Calculated properties

CH3-terminated amorphous SiO2 (4.1 Si-CH3 nm⁻²), Cl atom (in ClF, which has no bond to the surface; bonded to F) of reacted ClF3 (split into ClF (with no bond to the surface), CH3F (with CH3 from the slab, with no bond to the surface) and F (on Si)), coverage 0.69 per nm² / r²SCAN on r²SCAN+rVV10 geometries (remark: one small patch, and a learned potential made the glass; other products may be lower; less sure, as electrons probably drifted into a level that the hole pulls down; a charge-transfer final state, so the main line may lie higher) / atoms-in-molecules (AIM) charge on Cl with the core vacancy present and its charge counted 0.63 e / Bader electrons gained by the adsorbate upon core-hole creation (overestimates the charge transfer) 0.57
sigma-9 (114)[1-10] symmetric tilt grain boundary in bcc Mo containing Cu, substituting on the most compressed Mo site, one solute atom per 0.84 nm² / r2SCAN (remark: this method missed its lab check) / segregation energy ΔE_seg from a bulk Mo substitutional site (negative if bound) -1.08 eV
Si(100)-(2×1), with one H on each dimer atom, etch step F2(g) → F (on a further Si and a further Si) + F (on a further Si), with the surface's Si-Si and Si-Si parted (the first reaction of F2 near the Si-O back bond of (*O)2(*SiH)SiH; O inserted in two of its back bonds), 1.18 nm² cell / HSE06-D3(BJ)//r²SCAN+rVV10 (remark: not checked against measurements) / reaction energy ΔEr (product relative to isolated reactants) -5.37 eV
adsorbed PF2 on Si-terminated Mo3Si(110) / r²SCAN+rVV10//rev-vdW-DF2 (remark: the same calculation in rev-vdW-DF2 missed its lab check) / formation energy referenced to gas-phase HF, PH3 and H2 -1.84 eV
two-atom system of uncharged In and La in free space, lowest electronic state found, relative to the separate atoms / scalar-relativistic PBE0 (remark: not checked against measurements) / pair potential V(r) at r = 1.4 Å 61.27 eV / pair potential V(r) at r = 1.5 Å 42.77 eV / pair potential V(r) at r = 1.6 Å 29.68 eV / pair potential V(r) at r = 1.8 Å 13.81 eV / pair potential V(r) at r = 2 Å 5.902 eV / pair potential V(r) at r = 2.2 Å 2.027 eV
the aqueous cleavage of the Si-O bond of Si(OSi(OH)3)2F-OSi(OH)3 (a cluster model of SiO2) by HF with H3O⁺, 3 further explicit waters, etchant at 1 mol/L, its parts already together, associative path / LC-ωPBE-D3(BJ)/SMD//B3LYP-D4 (remark: this method missed its lab check; the change with temperature is unreliable) / log10 k (Eyring, per bond, k in s⁻¹, 80 °C, 1 M preassociated etchant) 0.4
Al at the (11-21)[1-100] symmetric tilt grain boundary in hcp Ru, substituting for Ru, 4.77 solute atoms per nm² / r2SCAN (remark: the solute changed the boundary's structure) / d_min(Al-Ru) 2.43 Å / Bader charge qB of the Al impurity 2.10 e / increase in normal expansion over the pure, solute-free grain boundary -0.04 Å
bare rutile TiO2(110), reaction Ti(CF3COO)4* + 4 H* (on O) → Ti vacancy holding 4 H + Ti(CF3COO)4(g) at a top Ti atom (originally bonded to 5 O), 1.15 nm² cell / ωB97M-V//r²SCAN+rVV10 (remark: not checked against measurements; a state may be metastable; crowded by its periodic images; sensitive to the slab's thickness) / energy required for desorption of the etch product 4.33 eV
gas-phase reaction Si(CH3)3(OCH3) + Si(OH)(CH3)(OSiH3)2 → Si(CH3)(OSiH3)2(OSi(CH3)3) + CH3OH, second reactant: a molecular model of a silanol beside a methyl; surface modeled: a low-k organosilicate / transition-state theory with Eckart tunneling on ωB97M-V//ωB97X-D3(BJ) (remark: not checked against measurements) / log10(k∞/k_coll) at 100 °C -21.1 / log10(k∞/k_coll) at 200 °C -18.3 / log10(k∞/k_coll) at 300 °C -16.6 / log10(k∞/k_coll) at 400 °C -15.3
the gas-phase abstraction Si(CH3)3(N(CH3)2) + H → Si(CH2)(CH3)2(N(CH3)2) + H2 / transition-state theory with Eckart tunneling on ωB97M-V//ωB97X-D3(BJ) / log10(k∞/k_coll) at 100 °C -7.1 / log10(k∞/k_coll) at 200 °C -6.2 / log10(k∞/k_coll) at 300 °C -5.6 / log10(k∞/k_coll) at 400 °C -5.1
gaseous Ru(CO)3(OH2)⁺, doublet, cation of: aquatricarbonylruthenium / ωB97X-D3(BJ) / distance from the Ru centre to the nearest ligand C atom 1.885 Å / longest centre–ligand distance r_max(Ru–C) 1.996 Å / Ru(center)–O(ligand) distance 2.177 Å / minimum C-Ru-C angle 88 degrees / θ_max(C–Ru–C) 177 degrees / smallest ∠(C–Ru–O) 92 degrees
one Ru atom coadsorbed with 0.25 monolayer of C on Cu(100) / r²SCAN+rVV10 (remark: this method missed its lab check on metal adatoms; the added element's arrangement is assumed; one such structure, met by chance) / Ead from the free atom, after surface incorporation or rearrangement -5.091 eV
bare W(110), reaction Mo(NtBu)2(NMe2)2 → Mo(NtBu)(NMe2)2* + NtBu* (Mo(NtBu)2(NMe2)2 = bis(tert-butylimido)bis(dimethylamido)molybdenum) at a full inhibitor layer of trimethoxy(propyl)silane (bound by Si(nPr)(OMe)3 → SiC5H13O2* + CH2O* + ½ H2; 2.0 per nm²), less one molecule per cell,, 1.48 nm² cell, gas at 10 Pa / transition-state theory on optB88-vdW//r²SCAN+rVV10 (remark: not checked against measurements; a higher saddle may lie on the way; the reference layer relaxed to a lower form; with estimated vibrations) / log k (base 10, k in s⁻¹) for the surface reaction from the adsorbed state at 250 °C -5.4
O-vacancy defect near the interface of an amorphous SiO2 film on amorphous InGaZnO4, 1.6 Å into the amorphous SiO2 from interface 1, total charge 0, reaction: the O vacancy + H2 → 2 H on its cations / RPBE (remark: one path at one site in one model; the bonds that change differ from those named; may include a change elsewhere in the stack; not checked against measurements) / ΔEIS vs. neutral site + H2(g) 0.11 eV / transition-state energy relative to the isolated neutral site and gas-phase H2 2.21 eV / final-state energy relative to the isolated neutral site and gas-phase H2 0.49 eV
CoCp2 adsorbed on hydroxylated hexagonal La2O3(0001), with 10.0 OH per nm², coverage 0.83 per nm², intact / r²SCAN+rVV10 (remark: one of several forms of this termination; the surface is metastable, as it has a lower form) / distortion energy of the surface on adsorption 0.07 eV / deformation energy of the adsorbate 0.02 eV / interaction energy (E_int) of the distorted fragments, adsorbate and surface -0.87 eV / Ec^nl contribution to E_ads -0.50 eV
fcc Cu(111) / 1 atomic plane of hcp Ru(0001) / fcc Cu(111) junction, listed from the bottom up, coherent, strained by up to 6.5%, close-packed rows parallel, the two leads aligned / PBEsol (remark: the same calculation in r2SCAN missed its lab check; an idealized interface) / adhesion energy between the ruthenium layer and the upper copper 3.93 J m⁻²
amorphous ZrO2, one He atom, at one cell's bottleneck, in a ring of 4 Zr and 4 O atoms, centred 1.54 Å from the nearest atom of the undisturbed glass, closest contact He to O 1.93 Å / r²SCAN+rVV10 (remark: not checked against measurements; a learned potential made the glass; bonds of the glass change) / permeation energy barrier ΔE_perm (top of the easiest pathway through the glass, with the free gas as zero) 2.30 eV / percolation barrier for diffusion through the glass, measured from the deepest site 2.12 eV / ZPE correction to the activation energy of permeation 0.10 eV
an interstitial O2 molecule in amorphous In-Zn oxide (In:Zn = 1:1), charge 0, as a triplet O2 molecule, with O bonded to In at 2.60 Å, and O bonded to Zn at 2.29 Å, Zn at 2.40 Å / r2SCAN (remark: a learned potential made the glass) / r(O–O) 1.232 Å / highest local vibrational mode frequency of the defect (harmonic, frozen host) 1384 cm-1 / mean Bader atomic charge QB of the specified O atoms -0.15 e
tungsten disilicide in I4/mmm, tetragonal, Ti(Si) / LAK + defect scattering theory (remark: not checked against measurements; only the initial slope, as a whole at.% may add far less) / isotropic average of the dilute-limit defect resistivity per at.% 11.1 μΩ cm per at.%
wurtzite GaN with 50% Sc on the cation sublattice, the Sc atoms occupying only every other basal plane, stress-free, Ga24Sc24N48 cell / LDA (remark: the same calculation in r2SCAN+rVV10 missed its lab check) / high-frequency dielectric constant perpendicular to the c axis 6.61 / electronic contribution-only relative permittivity ε∞,33, 3 ∥ c 6.46
am-InGaZnO4, O atom (of a hydroxyl; neighbours Ga at 1.86 Å (which has 4 O), Zn at 2.04 Å (4 O), Zn at 2.48 Å (5 O); H at 0.985 Å; 0.99 Å from the defect) at interstitial H (charge +1; as a hydroxyl; nearest metals Zn at 2.3 Å, Ga at 2.5 Å, Zn at 2.6 Å, Ga at 2.7 Å and Zn at 3.4 Å), 1 eV broadening, energy scale calibrated to ZnO's measured peak / LAK with a full core hole on r²SCAN geometries (remark: not checked against measurements; a learned potential made the glass) / O K-edge absorption cross section at the 1st of 2 peaks 0.99 Mb / O K-edge absorption cross section at the 2nd of 2 peaks 1.43 Mb
amorphous In-Ga-Zn oxide (In:Ga:Zn = 1:3:6), Zn atom (bonded to 3 O and 1 H; to 4 O without the defect; 1.88 Å from the defect) at an O vacancy holding one H (charge -1; as H on metal; the missing O was bonded to 1 Ga and 3 Zn; nearest metals Ga at 1.8 Å, Zn at 1.9 Å, Zn at 2.2 Å, Zn at 2.6 Å and Zn at 3.3 Å) / HSE06 on r²SCAN geometries (remark: such values missed their lab check; a learned potential made the glass; metals trap two of the electrons, and in HSE06 such forms are almost never as stable as charge +1; the sign means little, as η is near 1) / C_Q (e²qQ/h) of ⁶⁷Zn -23.4 MHz
phosphosilicate glass with one P to eight Si (modelled as Si32P4O74), one He atom, at one cell's bottleneck, in a ring of 9 Si, 1 P and 10 O atoms, centred 2.21 Å from the nearest atom of the undisturbed glass, closest contact He to O 2.41 Å / PBE0-D3(BJ) on r²SCAN+rVV10 geometries (remark: not checked against measurements; the glass is a bond-switching model) / permeation energy barrier ΔE_perm (top of the easiest pathway through the glass, with the free gas as zero) 0.18 eV / percolation barrier for diffusion through the glass, measured from the deepest site 0.23 eV
near-interfacial O vacancy in the am-Al2O3/ZnO(11-20) heterostructure, 0.5 Å into the amorphous Al2O3 from interface 1, total charge +1, reaction: H in the O vacancy → the vacancy + H on a nearby anion / r2SCAN (remark: one path at one site in one model; only H's modes are counted; not checked against measurements) / ZPE(TS) − ZPE(initial state), H isotope -0.070 eV / ΔE_ZPE‡ (forward, D) -0.049 eV / zero-point energy correction to the reverse barrier for hydrogen -0.174 eV / zero-point correction to the reverse barrier with deuterium -0.123 eV / ZPE correction to the reaction energy (H) 0.104 eV / ΔZPE of reaction for D 0.074 eV
two-atom system of uncharged Mn and Ge in free space, lowest electronic state found / scalar-relativistic r²SCAN / HOMO energy at 2 Å -5.01 eV / HOMO energy at 2.2 Å -4.91 eV
aqueous cleavage of the Si-H bond of Si(OSiH3)(SiH3)(OH)-H (a cluster model of silicon with oxygen) by HF2⁻, 3 further explicit waters, etchant at 1 mol/L, associative path / PBE0-D3(BJ)/SMD//B3LYP-D4 (remark: this method missed its lab check) / overall free-energy barrier ΔG‡ (25 °C, largest climb from the reactants or any earlier minimum) 48.7 kJ mol⁻¹ / log10 of the per-bond transition state theory rate in s⁻¹ at 25 °C in 1 M etchant 4.3
C DB (C3≡C•, central C on a top-layer Si site) near the SiO2/4H-SiC interface (polar faces, model 4), 0.9 Å into the 4H-SiC from interface 1, the Si face, (0001), of 4H-SiC against SiO2, total charge 0, reaction: C-H + H2O → C-OH + H2 / r²SCAN+rVV10 (remark: one path at one site in one model; the products have a lower arrangement; not checked against measurements) / relative energy of the final state (zero = neutral passivated site alone + H2O gas) 2.71 eV
P42/nmc tetragonal Hf0.5Zr0.5O2, Sm on 6.25% of cation sites, compensating O vacancies on 1.56% of O sites, stress-free, one quasi-random Hf15Zr15Sm2O63 cell / PBEsol (remark: the same calculation in r2SCAN+rVV10 missed its lab check; the tetragonal cell is distorted, and is tetragonal only on average) / energy referenced to the polar Pca21 structure 13.2 meV per formula unit
vanadium–vacancy pair, with V substituting for Mo and the vacancy on the S sublattice, in free-standing single-layer 2H-MoS2 / rev-vdW-DF2 (remark: not checked against measurements) / E_bind (neutral pair from neutral constituents, positive = bound) 0.25 eV
bixbyite indium oxide, Ti(In)-V(In) pair, charge -1, spin 1/2, on the In site with 6 O at a mean 2.18 Å and the In site with 6 O at a mean 2.19 Å, about C1 symmetry, nucleus: In with 6 O at 2.10 to 2.27 Å, 2.27 Å from the atom with the most spin / DD-PBE0 on HSE06 geometries (remark: this charge is never the stable one) / quadrupolar coupling constant CQ of ¹¹⁵In -105 MHz / Voronoi spin population of the atom -0.006 electrons
boron nitride in P63mc, hexagonal, extrinsic-type stacking fault on the (0001) plane / r2SCAN / excess volume per unit fault area, ΔV/A -0.056 Å / −eΔφ across the fault, going toward the cation face (φ = electrostatic potential) -0.120 eV
gas-phase dissociative ionization e⁻ + SiMe2Et → SiMeEt + CH3⁺ + 2 e⁻ / PBE0-D3(BJ)//ωB97X-D3(BJ) (remark: not checked against measurements) / thermodynamic threshold (T = 0 K) 12.81 eV